Simulation summary

cinnabar-type mercury selenide
functional: at 0 K, r²SCAN+D4
largest clamped n³r: 127.3 pm/V
clamped n³r over the permittivity along the field in the best direction: 6.93 pm/V
largest clamped Pockels coefficient r: 4.90 pm/V